First-principles data

crystal; case; functional; titanium–carbon distance for the bond that the reaction forms [Å]; Ti-C Mayer bond order (bond formed by the reaction)
gas-phase ligand-exchange TS for Co(CH2CHCH2)(CO)3 + TiCl4 → CoCl(CO)3 + Ti(CH2CHCH2)Cl3; reaction step 2 of 2 on the singlet potential energy surface; ωB97X-D3(BJ); 2.08; 1.26